Computed values

With HSE06 ΔSCF on r2SCAN+rVV10 geometries, we obtain for a surface Al atom (bonded to 5 O, and to F of the adsorbate; 5.5 Å below the adsorbate-free surface's top heavy atom) beside reacted HF (split into F (on Al) and H (on O)) on amorphous Al2O3 with 7.2 F per nm² (coverage 0.90 per nm²) (remark: its lab check passed, but had no case like this; one small patch, and a learned potential made the glass; the surface is metastable, as it has a lower form; other products may be lower) a core-level Al 2p3/2 binding-energy shift (relative to the substrate's own line) of -0.01 eV.